We ran r²SCAN+rVV10 on KLaNb2O7 in #38 and found that its total magnetic moment per atom is 0.00 μB/atom.